{"compound": "K2Pb2O3", "space_group": "I213", "method": "DFT (r2SCAN)", "ρ_calc [g/cc]": 5.96, "decomposition energy (negative if stable) [meV atom⁻¹]": -55, "crystal binding energy relative to isolated atoms [eV/atom]": 3.69, "measured": "density = 5.98 g/cm³ (cubic)"}
{"compound": "RaGaBO4", "space_group": "I-4", "method": "DFT (r2SCAN)", "ρ_calc [g/cc]": 6.13, "decomposition energy (negative if stable) [meV atom⁻¹]": 177, "crystal binding energy relative to isolated atoms [eV/atom]": 5.57}
{"compound": "RbScP2O7", "space_group": "R3m", "method": "DFT-PBEsol", "ρ_calc [g/cc]": 3.05}
{"compound": "TlTcO4", "space_group": "I41/a", "method": "r²SCAN+rVV10", "ρ_calc [g/cc]": 5.90, "decomposition energy (negative if stable) [meV atom⁻¹]": -125, "crystal binding energy relative to isolated atoms [eV/atom]": 4.87}